DFT results

## CsLiZnPo2 (I-4m2)
r²SCAN+SOC results
r2SCAN gap with the coupling: 0.57 eV

## RbPdF3 (Pm-3m)
r2SCAN results
bulk over shear modulus: 2.48
longitudinal sound speed: 4.71 km/s
transverse sound speed: 2.41 km/s
mean sound speed: 2.70 km/s
Debye temperature: 320 K
minimum lattice thermal conductivity: 0.84 W/(m K)

## RbAgCu2Cl4 (I222)
r²SCAN+rVV10 shifted to the HSE06 gap results
refractive index at long wavelengths: 1.82
electronic permittivity: 3.30
refractive index at 589 nm: 1.86
birefringence at long wavelengths: 0.038
birefringence at 589 nm: 0.040
Abbe number: 28

## C11H10N4O (Aea2)
r²SCAN+rVV10 results
electrons per atom (filled shells, N 2p): 3.6
band centre from the valence band top (filled shells, N 2p): -4.71 eV

## ErPt2Si (Pnma)
r2SCAN results
mean Bader charge (Er): 1.75 e
mean Bader charge (Pt): -1.23 e
mean Bader charge (Si): 0.70 e

## Rb2Li2CaBr6 (C2/m)
r²SCAN+rVV10 results
nearest neighbours (Li–Br): 2.37 Å
nearest neighbours (Ca–Br): 2.86 Å
nearest neighbours (Rb–Br): 3.40 Å

## BaZn4Sn12 (Im-3)
r2SCAN results
formation energy: 0.0 eV/atom

## PbAcO2Br (I4mm)
r²SCAN+rVV10 results
bulk over shear modulus: 1.55
longitudinal sound speed: 2.97 km/s
transverse sound speed: 1.75 km/s
mean sound speed: 1.93 km/s
Debye temperature: 204 K
minimum lattice thermal conductivity: 0.45 W/(m K)